First-principles data

[DFT (r2SCAN)] La2PdAg intermetallic [P21/m]: interband ε_2 at 0.5 eV = 53, interband ε_2 at 0.75 eV = 40, interband ε_2 at 1 eV = 29, interband ε_2 at 1.25 eV = 23, interband ε_2 at 1.5 eV = 16, interband ε_2 at 2 eV = 11
[DFT (r2SCAN)] WMo2MnB4 [Amm2]: interband ε_2 at 0.5 eV = 69, interband ε_2 at 0.75 eV = 48, interband ε_2 at 1 eV = 39, interband ε_2 at 1.25 eV = 33, interband ε_2 at 1.5 eV = 31, interband ε_2 at 2 eV = 26
[r²SCAN+rVV10] CuS2F [C2221]: interband ε_2 at 3 eV = 2.9, interband ε_2 at 5 eV = 2.4
[DFT (r2SCAN)] yttrium tantalum carbide YTaC2 [Pnma]: interband ε_2 at 3 eV = 10, interband ε_2 at 5 eV = 7.8
[DFT (r2SCAN)] SrAu2In4 [Cmmm]: interband ε_2 at 0.5 eV = 54, interband ε_2 at 0.75 eV = 52, interband ε_2 at 1 eV = 57, interband ε_2 at 1.25 eV = 55, interband ε_2 at 1.5 eV = 39, interband ε_2 at 2 eV = 23
[DFT (r2SCAN)] PtAg2Au4 intermetallic [C2/m]: interband ε_2 at 3 eV = 8.6, interband ε_2 at 5 eV = 5.0
[DFT (r2SCAN)] lanthanum rhodium gold arsenide La2Rh3AuAs4 [P-4m2]: interband ε_2 at 3 eV = 12, interband ε_2 at 5 eV = 8.5
[DFT (r2SCAN)] hafnium copper silicide HfCuSi [Pnma]: interband ε_2 at 3 eV = 14, interband ε_2 at 5 eV = 11
[DFT (r2SCAN)] titanium tantalum boride Ti2TaB6 [P6/mmm]: interband ε_2 at 3 eV = 14, interband ε_2 at 5 eV = 8.9
[DFT (r2SCAN)] RhZn3Ga intermetallic [P213]: interband ε_2 at 0.5 eV = 35, interband ε_2 at 0.75 eV = 34, interband ε_2 at 1 eV = 33, interband ε_2 at 1.25 eV = 30, interband ε_2 at 1.5 eV = 32, interband ε_2 at 2 eV = 24
[DFT (r2SCAN)] Zr10Sn7 intermetallic [P-31m]: interband ε_2 at 0.5 eV = 58, interband ε_2 at 0.75 eV = 27, interband ε_2 at 1 eV = 25, interband ε_2 at 1.25 eV = 23, interband ε_2 at 1.5 eV = 22, interband ε_2 at 2 eV = 16
[DFT (r2SCAN)] HfZrPd3 intermetallic [C2/m]: interband ε_2 at 3 eV = 14, interband ε_2 at 5 eV = 12
[DFT (r2SCAN)] Sc11Pd4Al9 [Cmmm]: interband ε_2 at 0.5 eV = 53, interband ε_2 at 0.75 eV = 41, interband ε_2 at 1 eV = 33, interband ε_2 at 1.25 eV = 28, interband ε_2 at 1.5 eV = 26, interband ε_2 at 2 eV = 23
[r²SCAN+rVV10] tin iridium telluride SnIr2Te6 [C2/m]: interband ε_2 at 3 eV = 17, interband ε_2 at 5 eV = 8.3
[DFT (r2SCAN)] TiIr intermetallic [Cmcm]: interband ε_2 at 0.5 eV = 29, interband ε_2 at 0.75 eV = 31, interband ε_2 at 1 eV = 33, interband ε_2 at 1.25 eV = 32, interband ε_2 at 1.5 eV = 38, interband ε_2 at 2 eV = 29
[DFT (r2SCAN)] bismuth rhodium telluride BiRhTe [Pmn21]: interband ε_2 at 3 eV = 19, interband ε_2 at 5 eV = 7.2
[DFT (r2SCAN)] calcium yttrium scandium selenide Ca4Y3ScSe8 [R-3m]: interband ε_2 at 0.5 eV = 1.4, interband ε_2 at 0.75 eV = 1.1, interband ε_2 at 1 eV = 4.3, interband ε_2 at 1.25 eV = 5.3, interband ε_2 at 1.5 eV = 2.7, interband ε_2 at 2 eV = 1.4
[DFT (r2SCAN)] PtCuAg2 intermetallic [Pmm2]: interband ε_2 at 3 eV = 9.6, interband ε_2 at 5 eV = 4.8
[DFT (r2SCAN)] Ba2Sr intermetallic [Immm]: interband ε_2 at 0.5 eV = 45, interband ε_2 at 0.75 eV = 29, interband ε_2 at 1 eV = 20, interband ε_2 at 1.25 eV = 15, interband ε_2 at 1.5 eV = 13, interband ε_2 at 2 eV = 7.9
[DFT (r2SCAN)] gadolinium copper germanide GdCu2Ge2 [I4/mmm]: interband ε_2 at 3 eV = 13, interband ε_2 at 5 eV = 10
[DFT (r2SCAN)] Sr2Mg2Zn [C2/c]: interband ε_2 at 0.5 eV = 75, interband ε_2 at 0.75 eV = 50, interband ε_2 at 1 eV = 38, interband ε_2 at 1.25 eV = 24, interband ε_2 at 1.5 eV = 16, interband ε_2 at 2 eV = 11
[DFT (r2SCAN)] Ba3BiTe2O9 [P-3m1]: interband ε_2 at 0.5 eV = 0.00, interband ε_2 at 0.75 eV = 0.00, interband ε_2 at 1 eV = 0.04, interband ε_2 at 1.25 eV = 2.0, interband ε_2 at 1.5 eV = 3.6, interband ε_2 at 2 eV = 2.1
[DFT (r2SCAN)] YRu4As12 [Im-3]: interband ε_2 at 3 eV = 21, interband ε_2 at 5 eV = 14
[DFT (r2SCAN)] Sr2MgPt4Sn3 intermetallic [P-4m2]: interband ε_2 at 3 eV = 8.3, interband ε_2 at 5 eV = 5.6